First-principles data

* Mg4CdZnS6 [P2/m], at 2 GPa: r²SCAN me* 0.33 m_e
* RhSn2 [I4/mcm]: HSE12s theoretical bandgap energy 0.00 eV; vs observed: band gap = 0 eV (C16, a metal, no gap)